Compound, System, Method, ¹³C hyperfine A-tensor eigenvalue closest to zero [MHz], ¹³C hyperfine tensor eigenvalue with the second-largest absolute value [MHz], Largest-magnitude principal value of the ¹³C hyperfine tensor [MHz], Part of the ¹³C hyperfine constant a_iso due to core-electron spin polarization [MHz]
diamond (C), "substitutional W, charge -1, spin 1/2, about D2d symmetry, nucleus: C with 4 C at 1.52 to 1.55 Å, 3.93 Å from the atom with the most spin, mean of 4 alike", hybrid DFT (HSE06), 3.58, 3.62, 5.81, -0.46
4H-SiC, "P at the Si position paired with Mg at the Si position, 4H polytype, charge 0, spin 1/2, on the quasi-cubic site of Si and the quasi-cubic site of Si, about C1 symmetry, nucleus: C with 3 Si at 1.85 to 1.87 Å and 1 Mg at 2.19 Å, with the most spin", hybrid DFT (HSE06), -4.11, -4.16, 153, -60.2